Calculated properties

r2SCAN+rVV10 with HSE06 band edges gives a film of rhombohedral KYS₂ (0001) on cubic Si (110), fit 2 a ΔE_v (KYS₂ relative to Si) of 0.0834 eV and a ΔE_c (KYS₂ relative to Si) of 2.22 eV.
r2SCAN+rVV10 with HSE06 band edges gives a film of cubic CdS (110) on orthorhombic K₂SO₄ (100), fit 2 a ΔE_v (CdS relative to K₂SO₄) of 0.989 eV and a ΔE_c (CdS relative to K₂SO₄) of -4.48 eV.